With r²SCAN and r²SCAN+rVV10, we obtain for AgCd2GaSe2S2 in Cm a largest ωLO among the polar modes of 369 1/cm.
Calculations on Ba₄PdTaO₈ in No. 65 with r²SCAN and HSE06 yield a largest ωLO among the polar modes of 661 1/cm.
Calculations on BiCoO(PO4) in P21/c with r²SCAN+U and HSE06 yield a largest ωLO among the polar modes of 1117 1/cm.
With r2SCAN, we obtain for Ba₃Ca₂Si₂N₆ in No. 15 a largest ωLO among the polar modes of 868 1/cm.
Calculations on Ag₆TeO₆ in No. 148 with r2SCAN yield a largest ωLO among the polar modes of 599 1/cm.
With r2SCAN, we obtain for BiNbO₄ in No. 2 a largest ωLO among the polar modes of 872 1/cm.
With r²SCAN and r²SCAN+rVV10, we obtain for Zn₂P₂S₆ in No. 12 a largest ωLO among the polar modes of 600 1/cm.
With r2SCAN, we obtain for red lead (Pb₃O₄) a largest ωLO among the polar modes of 554 1/cm.
With r²SCAN and r²SCAN+rVV10, we obtain for BaYAgSeS₂ in No. 63 a largest ωLO among the polar modes of 284 1/cm.
With r2SCAN, we obtain for ScP₅ in No. 11 a largest ωLO among the polar modes of 488 1/cm.
Calculations on LiTbO2 in Pnma with r2SCAN yield a largest ωLO among the polar modes of 704 1/cm.
With r²SCAN and r²SCAN+rVV10, we obtain for Ba2ZnBiP in P21/m a largest ωLO among the polar modes of 368 1/cm.
Calculations on Ca2ZrTiO6 in P21/c with r2SCAN yield a largest ωLO among the polar modes of 746 1/cm.
Calculations on ScNbIr2Sb2 in Pmn21 with r2SCAN yield a largest ωLO among the polar modes of 275 1/cm.
With r2SCAN, we obtain for β-Li₅AlO₄ a largest ωLO among the polar modes of 856 1/cm.
With r²SCAN and r²SCAN+rVV10, we obtain for Bi₂S₃ in No. 12 a largest ωLO among the polar modes of 295 1/cm.
With r²SCAN and r²SCAN+rVV10, we obtain for Rb₃PS₄ in No. 62 a largest ωLO among the polar modes of 571 1/cm.
With r²SCAN+U and HSE06, we obtain for ZnNi4O5 in C2/m a largest ωLO among the polar modes of 588 1/cm.
Calculations on beta-InSe in No. 194 with r²SCAN and r²SCAN+rVV10 yield a largest ωLO among the polar modes of 212 1/cm.
With r2SCAN, we obtain for U₃O₈(OH)₂ in No. 2 a largest ωLO among the polar modes of 3583 1/cm.
With r²SCAN and r²SCAN+rVV10, we obtain for ScAsS₃ in No. 62 a largest ωLO among the polar modes of 389 1/cm.
With r²SCAN+U and HSE06, we obtain for LiCrP₂O₇ in No. 4 a largest ωLO among the polar modes of 1262 1/cm.
With r²SCAN and r²SCAN+rVV10, we obtain for Sr3Bi2Te2S4 in R-3m a largest ωLO among the polar modes of 287 1/cm.
Calculations on Mg₂NiO₄ in No. 74 with r²SCAN+U yield a largest ωLO among the polar modes of 758 1/cm.